1. SiCl surface species on a CoSi₂(111) slab with silicon termination: r2SCAN+rVV10//rev-vdW-DF2 (remark: the same calculation in rev-vdW-DF2 missed its lab check) ΔEf (vs. SiH₄(g), HCl(g), H₂(g)) -1.78 eV
2. Ru(cymene) adsorbed on Ru(10-15), cymene: p-cymene: rev-vdW-DF2 (remark: this method missed its lab check) formation energy, ΔE_form, using solid Ru, CH₄ gas and H₂ gas as references 5.93 eV